1. ScAl₅N₆(101̄0) surface (P31m), 4.8 Å thick film: HSE06 mean NN distance 1.827 Å, geometric slab thickness excluding atomic radii 3.429 Å, shortest nearest-neighbor distance 1.778 Å